Simulation summary

We ran DFT (PBEsol) on Pb3ZrTiRuO9 (space group Amm2) (-1.2% biaxial strain in the (100) plane) and found that its volume per atom is 12.7 A^3/atom.
We ran DFT (LDA) on F (space group Fmmm) (at 2 GPa) and found that its volume per atom is 10.0 A^3/atom.
We ran DFT (r2SCAN) on HgZnAs$_2$P$_2$ (space group C2) (C2 order with 83% unlike pairs) (remark: doubtful: it includes the strain energy of another functional's geometry) and found that its ΔH$_f$ is -0.03 eV per atom.
When orthorhombic SrSnO3 (space group Pnma) (+5.4% shear strain between [001] and [010]) is calculated with rigid-ion Morse (force field), the strain-induced change in total energy is 10.86 meV atom⁻¹ and the shear stress τ is 4.800 GPa.
We ran hybrid DFT (HSE06) on ZnPd$_2$In intermetallic (space group Fm$\bar{3}$m) and found that its ΔH$_f$ is -0.71 eV per atom.
When NbCu$_3$SeTe$_3$ (space group R3m) is calculated with hybrid DFT (HSE06), the electron effective mass m* is 0.98 m₀.
When Pd$_2$AsTe (space group P$\bar{6}$m2) is calculated with DFT (r2SCAN), the volume per atom is 19.7 A^3/atom.
We ran MEAM (force field) on Mn$_3$Fe$_2$Co$_2$ intermetallic (space group R3m) (+0.5% biaxial strain in the (0001) plane) and found that its strain-induced change in total energy is 0.498 meV atom⁻¹ and its avg. in-plane stress (+ = tension) is 1.334 GPa.
When Zn$_3$Be$_3$S$_4$Te$_2$ (space group P3m1) is calculated with PET-OMat-S (machine-learned potential), the G$_{Hill}$ is 35.89 GPa, the VRH Young's modulus is 90.84 GPa, the single-crystal elastic constant C11 is 114.1 GPa, the single-crystal elastic constant C12 is 42.84 GPa, the single-crystal elastic constant C13 is 31.64 GPa and the single-crystal elastic constant C33 is 141.2 GPa.
When NiV$_2$S$_4$ (nickel vanadium sulfide) (space group C2/m) (on the lattice of NiAl2S4) is calculated with DFT (PBEsol), the v$_t$ (polycrystal) is 3.053 km/s and the elastic-constant Debye temperature T$_D$ is 399.9 K.
When SnGeO$_4$ (space group Cmmm) (-1.2% biaxial strain in the (100) plane) is calculated with DFT (PBEsol), the harmonic mean of the directional hole effective masses is 1.320 m₀, the strain-induced change in total energy is 5.293 meV atom⁻¹ and the avg. in-plane stress (+ = tension) is -6.451 GPa.
We ran B1WC on AlAgP$_2$SeS$_5$ (space group P1) and found that its calculated minimum direct band gap is 3.124 eV.